DFT results

* 4H-SiC, pair made of a C-on-Si antisite defect and a Si vacancy, 4H structure, defect charge -2, electron spin 1, one hexagonal and one quasicubic Si lattice site, roughly C1 symmetry: r2SCAN on HSE06 geometries net spin on all the C atoms 1.95 electrons, net spin on all the Si atoms 0.05 electrons
* H2 on PF3-precovered Ir(111) (2.9 PF3/nm²), in-plane cell area 1.03 nm²: optB88-vdW//rev-vdW-DF2 (remark: the same calculation in rev-vdW-DF2 missed its lab check on clean surfaces) adsorption energy (negative if bound) -0.14 eV, change in adsorption energy from the clean surface (positive if weaker) -0.08 eV
* bare C54 TiSi2(001) surface, MoCl5 adsorbed, A = 1.57 nm² per cell: transition-state theory on optB88-vdW//r2SCAN+rVV10 (remark: not checked against measurements; the slab has a lower form) Arrhenius activation energy of molecular desorption (250 °C) 6.88 eV, log10 of the rate constant of molecular desorption in s⁻¹ (150 °C) -62.9, log10 of the rate constant of molecular desorption in s⁻¹ (250 °C) -47.2, log10 of the rate constant of molecular desorption in s⁻¹ (350 °C) -36.6, log10 of the rate constant of molecular desorption in s⁻¹ (450 °C) -29.0
* the reaction CO* → C* + O* on Ni/Si-terminated NiSi(111): harmonic transition-state theory on r2SCAN+rVV10//rev-vdW-DF2 (remark: the same calculation in rev-vdW-DF2 missed its lab check on barriers; the surface itself rearranges) log10 of the backward rate constant in s⁻¹ (300 °C, per site at unit coverages) -7.3